Formula & Case & Method & Remark & Result \\
\hline
C in place of Ge or Si at the interface of NiSi0.5Ge0.5(10-1) on Si0.5Ge0.5(111) & 1.88×10¹⁴ per cm² & r²SCAN & another sort of site lies lower; a nearly equal site gives another shift; an idealized interface; this method failed its lab check & energy relative to the main interface site (in place of Ge, in the first atomic layer of NiSi0.5Ge0.5) 0.10 eV; energy relative to the main interface site (in place of Si, in the first atomic layer of NiSi0.5Ge0.5) 0.00 eV; energy relative to the main interface site (in place of Ni, in the interior of NiSi0.5Ge0.5) 0.82 eV; energy relative to the main interface site (in place of Si, in the interior of NiSi0.5Ge0.5) 1.52 eV; energy relative to the main interface site (in place of Ge, in the interior of NiSi0.5Ge0.5) 1.57 eV \\
Si(111)/NiSi(101) heterointerface with S atoms occupying Si sites & 1.95×10¹⁴ per cm² & r²SCAN & an idealized interface; this method failed its lab check & energy relative to the main interface site (as an interstitial, in the interior of Si) 3.08 eV; energy relative to the main interface site (in place of Si, in the interior of Si) 3.07 eV; energy relative to the main interface site (in place of Si, in the third atomic layer of Si) 2.34 eV; energy relative to the main interface site (in place of Si, in the first atomic layer of Si) 2.03 eV; energy relative to the main interface site (in place of Si, in the first atomic layer of NiSi) 0.00 eV; energy relative to the main interface site (in place of Si, in the interface) 0.96 eV \\
interfacial As-site Te in the AlAs/GaAs(001) heterostructure & 1.56×10¹⁴ per cm² & r²SCAN & - & energy relative to the main interface site (in place of As, in the interior of GaAs) -0.03 eV; energy relative to the main interface site (in place of As, in the seventh atomic layer of GaAs) -0.02 eV; energy relative to the main interface site (in place of As, in the third atomic layer of GaAs) 0.00 eV; energy relative to the main interface site (in place of As, in the first atomic layer of GaAs) 0.03 eV; energy relative to the main interface site (in place of As, in the second atomic layer of AlAs) 0.08 eV; energy relative to the main interface site (in place of As, in the interior of AlAs) 0.03 eV \\
Pb in place of Ge or Si at the interface of Ge on Si(110) & 1.59×10¹⁴ per cm² & HSE06 & - & energy relative to the main interface site (in place of Si, in the interior of Si) 0.00 eV; energy relative to the main interface site (in place of Si, in the third atomic layer of Si) 0.00 eV; energy relative to the main interface site (in place of Ge, in the second atomic layer of Ge) 0.02 eV; energy relative to the main interface site (in place of Ge, in the interior of Ge) 0.02 eV \\
Ga_Si substitutional defect at the interface between Ag(111) and Si(111) & 1.95×10¹⁴ per cm² & r²SCAN & another sort of site lies lower; an idealized interface; this method failed its lab check & energy relative to the main interface site (in place of Si, in the interior of Si) 0.48 eV; energy relative to the main interface site (in place of Si, in the sixth atomic layer of Si) 0.44 eV; energy relative to the main interface site (in place of Si, in the third atomic layer of Si) 0.32 eV; energy relative to the main interface site (in place of Si, in the second atomic layer of Si) 0.21 eV; energy relative to the main interface site (in place of Si, in the first atomic layer of Si) 0.00 eV; energy relative to the main interface site (in place of Ag, in the first atomic layer of Ag) -0.51 eV \\
NiSi(010)/Si(001), O interstitial at the interface & 1.69×10¹⁴ per cm² & HSE06 & another sort of site lies lower; an idealized interface; the same calculation in r2SCAN failed its lab check & energy relative to the main interface site (as an interstitial, in the interior of Si) 0.39 eV; energy relative to the main interface site (as an interstitial, in the interface) 0.00 eV; energy relative to the main interface site (as an interstitial, in the interior of NiSi) 3.12 eV \\
Ga_Si at the CoSi$_{2}$(110)/Si(110) interface & 1.59×10¹⁴ per cm² & HSE06 & the contact is strongly strained; an idealized interface; the same calculation in r2SCAN failed its lab check & energy relative to the main interface site (in place of Si, in the interior of Si) 0.88 eV; energy relative to the main interface site (in place of Si, in the third atomic layer of Si) 0.51 eV; energy relative to the main interface site (in place of Si, in the first atomic layer of Si) 0.00 eV; energy relative to the main interface site (in place of Si, in the interior of CoSi2) 0.62 eV \\
Mo in place of Ni at the interface of NiSi0.5Ge0.5(010) on Si0.5Ge0.5(001) & 1.62×10¹⁴ per cm² & r²SCAN & an idealized interface; this method failed its lab check & energy relative to the main interface site (in place of Ni, in the second atomic layer of NiSi0.5Ge0.5) 0.00 eV; energy relative to the main interface site (in place of Ni, in the third atomic layer of NiSi0.5Ge0.5) 0.19 eV; energy relative to the main interface site (in place of Ni, in the interior of NiSi0.5Ge0.5) 0.31 eV \\